DFT results

Q: What does MS2 give for ZrTi4Nb3N8 (space group R3m)?
A: The near-Fermi-level density of states (DOS, window half-width ≈ 0.4 eV) is 0.402 states/eV per atom.